Simulation summary

Compound	Symmetry	System	Method	net moment change per monovacancy (ΔM_vac) [μ_B]
pyrochlore Lu2O7Ru2	-	neutral missing O atom	DFT-r2SCAN	1.12
vanadium ruthenium germanide (V2RuGe)	Ama2, #40	neutral missing vanadium atom	DFT-r2SCAN	0.00
L12 AgPt3	Pm-3m, #221	neutral missing Pt atom	r2SCAN+rVV10	0.00
Ag2HgSe2	P21/c	neutral Ag vacancy	DFT-r2SCAN	0.00
Cr3GaN	P-4m2	neutral N vacancy	DFT-r2SCAN	0.00
intermetallic Fe5Ir3	Cmmm, #65	neutral missing Ir atom	DFT-r2SCAN	-1.41
strontium molybdenum oxide (SrMo5O8)	P21/c, #14	neutral missing Mo atom	DFT-r2SCAN	0.00
yttrium antimonide (Y5Sb3)	P63/mcm, #193	neutral missing Y atom	DFT-r2SCAN	-1.23